Calculations on a neutral fluorine interstitial (F$_{\mathrm{i}}$) in tetragonal Ba$_{2}$F$_{2}$BrI (#99) (supercell size: 24 atoms, reference: pure elements) with r2SCAN+D3(BJ)-ATM yield an energy of formation of -1.15 eV.
With PBEsol, we obtain for a neutral Ti-on-Rh antisite in BaTiRhP2 (I-4m2) (25-atom cell, from the pure elements) an energy of formation of 0.22 eV.
With HSE06, we obtain for neutral hafnium on the titanium site (Hf$_{\mathrm{Ti}}$) (site 1 of 4) in trigonal ordered Hf$_{0.5}$Ti$_{4.5}$Ge$_{3}$ (#149) (supercell size: 32 atoms, reference: pure elements) (remark: doubtful: it includes the strain energy of another functional's geometry) an energy of formation of -0.17 eV.
Calculations on neutral cobalt on the tantalum site (Co$_{\mathrm{Ta}}$) in orthorhombic TiTaCo$_{2}$Al$_{4}$ (#25) (supercell size: 32 atoms, reference: pure elements) with r2SCAN yield an energy of formation of 0.06 eV.